missing Si atom close to the SiO2/Si(111) heterointerface, depth 4.9 Å in Si (interface 1), site coordinated by 4 Si by hybrid DFT (HSE06) (remark: one site in one model; a nearby site is lower; a lower state of another sort isn't counted; this method missed its lab check) → vertical CTL (0 → -1) referenced to the Si VBM 1.01 eV, lattice relaxation energy following the vertical 0 → -1 transition 0.20 eV, vertical CTL (-1 → 0) referenced to the Si VBM 0.64 eV, lattice relaxation energy following the vertical -1 → 0 transition 0.17 eV, configuration coordinate displacement ΔQ for the 0/-1 transition 2.6 amu^½ Å
monoclinic HfO2(001) hydroxylated to 7.6 bridged OH groups/nm², Al atom (in AlCl2; bonded to 2 Cl, and to 3 O of the surface) of the adsorbed product of the step O-H* + AlCl3 → O-AlCl2* + HCl, adsorption density 0.95 nm⁻² by HSE06 ΔSCF on r²SCAN+rVV10 geometries (remark: its lab check passed, but had no case like this; its calibration, in a metal, may not carry over; the product may have lower forms) → BE(Al 2p3/2) relative to E_vac of the surface prior to adsorption (single-line experimental calibration) 79.30 eV
the transition state of the gas-phase protolysis Sc(Me-amd)Cp2 + HCOOH → Sc(Me-amd)(HCOO)Cp + CpH, singlet path; Me-amd: N,N'-dimethylacetamidinate by ωB97X-D3(BJ) → abs(ν_imag) 1368 1/cm, Hirshfeld group charge Q of the atoms originating from the first reactant 0.05 e
the gas-phase protolysis Nb(CH3O)Cl4 + CH3OH → Nb(CH3O)2Cl3 + HCl by ωB97M-V//ωB97X-D3(BJ) → Eckart tunnelling correction κ for the highest-energy TS at 100 °C 1, Eckart tunnelling correction κ for the highest-energy TS at 200 °C 1, Eckart tunnelling correction κ for the highest-energy TS at 300 °C 1, Eckart tunnelling correction κ for the highest-energy TS at 400 °C 1
quartz (SiO2) [P3_221], P_{Si}-H_{i}, total spin moment of 0 μB in the 0 charge state and 1 μB in the -1 charge state by hybrid DFT (HSE06) (remark: one charge is never the lowest (negative U); one vibration describes it poorly; from an extrapolated curve; such barriers missed their lab check, and real ones can be far lower) → Marcus electron-capture barrier, q = 0 0.48 eV, Marcus activation energy for hole capture by the defect in charge state -1 1.90 eV
reactant complex (RC) for the ligand-exchange reaction SiH3N(CH3)2 + BBr3 → SiH2BrN(CH3)2 + BHBr2 in the gas phase, singlet spin state by r²SCAN-D4//ωB97X-D3(BJ) (remark: not checked against measurements) → ΔH_298 with respect to the isolated reactants -99.7 kJ mol⁻¹
reaction HMe-amd* → Me-amd* + H* on Ni/Si-terminated NiSi(010) (axes b < a < c), HMe-amd: N,N'-dimethylacetamidine, Me-amd: N,N'-dimethylacetamidinate by rev-vdW-DF2 (remark: not checked against measurements) → ΔE_r (each adsorbed species calculated separately) -0.48 eV
one S atom on free-standing monolayer 1H-MoS2 with O in place of one S of the upper face, at the transition state for passing through by r²SCAN+rVV10 (remark: bonds of the sheet break open; the guest pulls one of the sheet's atoms from its place; changing places with one of the sheet's atoms may be far easier) → sheet distortion energy ΔE_dist 7.63 eV, M_tot (spin) 0.00 μB
the aqueous reaction CH3C(O)OOH + Si(OH)(CH3)(OSiH3)2 → CH3COOH + Si(OH)(OCH3)(OSiH3)2, undissociated molecules at 1 mol/L in pure water, no explicit solvent by ωB97M-V/SMD//B3LYP-D4 (remark: checked against only a few measurements) → change in Gibbs energy on reaction at 25 °C -325.6 kJ mol⁻¹, Δ_rE (electronic) -337.2 kJ mol⁻¹
surface reaction HCl(a) → Cl(a) + H(a) over Si-terminated NbSi2(10-12) precovered by Cl at 5.2 per nm², slab area 1.53 × 10⁻¹⁴ cm² per cell by rev-vdW-DF2 → Cl–H distance in the transition state, breaking bond 1.51 angstrom, ν_imag of the transition state (magnitude, slab frozen) 528 1/cm, net Bader charge of the adsorbate at the transition state -0.26 e, ΔE_ZPE‡ for the forward reaction -0.10 eV
gaseous TaCl4(NHtBu), name: (tert-butylamido)tetrachlorotantalum by G0W0@ωB97X-D3(BJ)//ωB97X-D3(BJ) (remark: not checked against measurements) → E_B of occupied level 1 (numbered from the HOMO, degenerate levels grouped) 10.2 eV, E_B of occupied level 2 (numbered from the HOMO, degenerate levels grouped) 10.7 eV, E_B of occupied level 3 (numbered from the HOMO, degenerate levels grouped) 11.3 eV, E_B of occupied level 4 (numbered from the HOMO, degenerate levels grouped) 11.9 eV, E_B of occupied level 5 (numbered from the HOMO, degenerate levels grouped) 12.3 eV, E_B of occupied level 6 (numbered from the HOMO, degenerate levels grouped) 12.5 eV
W [Pm-3n], interstitial silicon (Si_{i}) diffusion by PBEsol on r²SCAN geometries (remark: not checked against measurements) → solution energy at the highest saddle point, relative to bulk Si 5.27 eV
Al–Gd co-doped polar o-phase HfO2 (Pca2_1) with Al on 6.25% and Gd on 6.25% of cation sites, compensated by vacancies on 3.12% of O sites, no applied stress, one SQS realization with cell contents Hf28Al2Gd2O62 by r²SCAN+rVV10 (remark: the polar phase is strongly distorted) → ε_r^S (static, mean) 28.2, static dielectric tensor component ε_11 at fixed strain, with 1 along the long axis a 19.3, static dielectric tensor component ε_22 at constant strain 29.6, static dielectric tensor component ε_33 at fixed strain, with 3 along the polar axis c 35.6
InP (indium phosphide), O_{P}-O_{P}, charge 0, atom: O with 4 In at 2.20 to 2.70 Å, part of the defect by r²SCAN ΔSCF (remark: such values missed their lab check; one k-point can split like atoms by about 0.3 eV) → O 1s BE shift referenced to the oxygen-on-phosphorus defect with charge +1 -0.81 eV, initial-state O 1s binding-energy shift with respect to the O_P defect with charge +1 -0.94 eV, core-hole screening contribution to the O 1s binding-energy shift with respect to substitutional O_P with charge +1 0.13 eV
atomic I adsorbed on Co/Si-terminated CoSi(100) precovered with 2.6 acac per nm², 1.56 nm² cell, acac: acetylacetonate by RPBE//rev-vdW-DF2 (remark: the same calculation in rev-vdW-DF2 missed its lab check on clean surfaces; the layer rearranges into a higher form than its reference, and a lower one may exist) → adsorbate binding energy (negative = attractive) -1.71 eV
amorphous In-Ga-Zn oxide (In:Ga:Zn = 2:3:1), Ga atom (bonded to 4 O; 3.55 Å from the defect) at an O vacancy with one H 6.0 Å away (charge -1; as H on metal; the missing O was bonded to 1 In and 2 Ga; the metals nearest to the vacant site are In at 2.0 Å, Zn at 2.3 Å, Ga at 2.5 Å, Ga at 3.0 Å and In at 3.1 Å) by DFT (r2SCAN) (remark: such values missed their lab check; a learned potential made the glass; it may ionize in a larger cell; metals trap two of the electrons, and in HSE06 such forms are almost never as stable as charge +1) → ⁷¹Ga C_Q 8.6 MHz, η (EFG) 0.48